Calculations on a C atom (bonded to 2 O and C, and to O of the surface) of intact adsorbed acetic acid on hydroxylated h-La2O3(0001) with 10.0 OH nm⁻² (coverage 0.83 per nm²) with r²SCAN ΔSCF on r²SCAN+rVV10 geometries (remark: not checked against measurements; one of several forms of this termination; the surface is metastable, as it has a lower form; at best metastable, as a reacted form is lower; a bond of the surface opens) yield an initial-state C 1s binding energy shift with respect to C bound to 2 O and another C in gaseous AcOH of -0.74 eV.